DFT results

Compound	Case	Method	Remark	Quadrupole coupling C_Q of ¹⁷O [MHz]
amorphous ternary oxide containing indium and gallium in a mole ratio of 2 to 1	O atom (bonded to 1 In and 2 Ga; 2.95 Å from the defect) at an O vacancy holding one H (charge +1; as H on metal; the missing O was bonded to 4 In; nearest metals In at 2.2 Å, In at 2.2 Å, In at 2.5 Å, In at 2.6 Å and Ga at 3.6 Å)	HSE06 on r²SCAN geometries	such values missed their lab check; a learned potential made the glass	5.75